DFT results

With DFT (PBE), we obtain for a (11-20) film of TaN (approx. thickness 10 Å, V instead of the outermost Ta) an average nearest-neighbor distance ⟨d_NN⟩ of 2.138 Å, a vertical height h between the lowest and highest atoms of 8.447 Å and a first-neighbor distance from a substitutional site to the film's host atoms of 1.978 Å.
Calculations on a sheet of GeSb2Se4 in R3m (1-layer-thick film) with HSE06 hybrid DFT yield a calculated band gap of 0.31 eV.